compound, space group, method, "E_mix (ref. ZnTiO₃ and MgTiO₃, both R3̄) [meV/atom]"
MgZnTi₂O₆, "R3, #146", r²SCAN, -2.139